DFT results

According to B3LYP, PbCd2ZnSe4 in Cm (under biaxial strain of +1.6% in the (010) plane) has a calculated bandgap energy of 1.2 eV.
According to PBEsol, Mn2Rh5Cu in I4/mmm (at p = 12 GPa) (remark: not the ground state) has a magnetic moment of 0.0 Bohr magnetons per atom.
At the r2SCAN level, YCd2Ga2 in I4/mmm shows a crystallographic density D_x of 6.943 g/cm3, a mean NN distance of 2.800 angstrom, an a-axis lattice constant of 4.271 angstrom, a c-axis length of 11.88 angstrom and an average of the 5 shortest interatomic distances from the Cd site of 2.687 angstrom.
At the PBEsol level, Mn12Si5 in R32 shows a crystallographic density D_x of 6.952 g/cm3, a mean NN distance of 2.326 angstrom, an a-axis lattice constant of 6.585 angstrom, a c-axis length of 15.26 angstrom and a mean first-shell distance at the Si site of 2.478 angstrom.
At the LAK level, PbHg2BeTe4 in R3m shows a calculated smallest direct gap of 0.569 eV.
At the PBEsol+DMFT level, Ta4Co7Ag in R-3m (-1% uniaxial strain along [1-100]) shows a largest persistent d-electron local moment in the paramagnet of 0.335 μB, a largest instantaneous d-electron local moment of 1.508 μB and a mass enhancement factor of 1.416.
At the vdW-DF-cx level, Zr4MoGa in P4/mcc (remark: doubtful: it includes the strain energy of another functional's geometry) shows a formation energy of -0.2 eV/atom.
According to PBEsol, K4ThS4 in C2/m has a static dielectric constant κ of 8.
According to r2SCAN, CoNiAgAl3 in P4mm has a magnetic moment of 0.1 Bohr magnetons per atom.
According to MACE-MPA-0 (machine-learned potential), Fe2Mn in P-3m1 has a cell volume per atom of 11 Å³/atom.
At the PBEsol level, ordered K0.5Na0.5Sr0.5Ca0.5I3 in R3 (-2% axial strain in the [11-20] direction) shows an E(ε) − E(0) of 0.631 meV atom⁻¹ and an applied uniaxial stress (σ > 0 for tension) of -0.221 GPa.
At the MEAM (force field) level, CoFe5 in Amm2 (+1.6% axial strain in the [100] direction) shows an E(ε) − E(0) of 2.175 meV atom⁻¹ and an applied uniaxial stress (σ > 0 for tension) of 3.683 GPa.
According to PBEsol, Fe2CoNi9 in P4/mmm has a cell volume per atom of 11 Å³/atom.
At the HSE06 level, Sr2HfSe4 in P21/m shows a calculated bandgap energy of 3.0 eV.
At the PBEsol level, TaCrIrNi in Pmmm shows a bulk modulus K of 277 GPa.
At the PET-OMat-S (machine-learned potential) level, NaYIn2Cl6 in R3 shows a cell volume per atom of 31 Å³/atom.
According to PET-OMAD-S (machine-learned potential), MoNi4 in I4/m (under biaxial strain of +2% in the (110) plane) has an E(ε) − E(0) of 8.939 meV atom⁻¹ and an avg. in-plane stress (+ = tension) of 6.254 GPa.
At the r2SCAN level, NaFeClBr3 in P1 (on the lattice of AgFeClBr3) shows a magnetic moment of 0.0 Bohr magnetons per atom.
At the r2SCAN+rVV10 level, VCo5Al2 in R-3m (remark: doubtful) shows a DOS near E_F (about ±0.2 eV) of 0.662 states/eV per atom, a spin polarization ratio near the Fermi energy of -8.04 % and a largest single-site spin moment (m_max) of 2.094 μB.
At the r2SCAN level, ZnFe2Se4 in C2/m (remark: doubtful: the cell isn't fully relaxed) shows a magnetic moment of 1.1 Bohr magnetons per atom.
At the PBEsol level, CdCrSi4O10 in P4/ncc (lattice parameters set to MgCrSi4O10 values) shows a largest single-site spin moment (m_max) of 3.041 μB.
At the PET-OMat-S (machine-learned potential) level, Zr4TaN4 in I4/m shows a lowest optical-branch frequency at the BZ center (negative for an imaginary mode) of 117.3 cm-1.
According to LDA, h-ZrRuP in P-62m (+0.5% biaxial strain in the (11-20) plane) (remark: doubtful: the average over energy may be far from the value at the Fermi level itself, and can even change the other way) has a DOS near E_F (about ±0.2 eV) of 0.648 states/eV per atom.
At the PBEsol level, Rh2CoPb in I4/mmm (under +1.5% shear between [001] and [100]) shows a magnetic moment of 0.6 Bohr magnetons per atom.